First-principles data

Calculations on ordered Mg0.5Hg0.25Zn0.25Se0.25Te0.75 in Cm with HISS yield a computed E_gap of 1.7 eV. Calculations on ZnIn2SnN4 in I-42m with DFT-LDA yield a K0 of 144 GPa.